First-principles data

At the HSE06 on r2SCAN+rVV10 geometries level, vacancy-compensated Sr-doped Hf$_{0.5}$Zr$_{0.5}$O$_{2}$ in the antipolar Pbca structure, 6.25% Sr on cation sites, 3.12% V_O on O sites (coherent with the (111) plane of the polar phase at 0% biaxial strain, in its own most stable orientation, one SQS supercell (Hf$_{15}$Zr$_{15}$Sr$_{2}$O$_{62}$)) (remark: not checked against measurements) shows a calculated band gap (counting any defect levels) of 5.5 eV.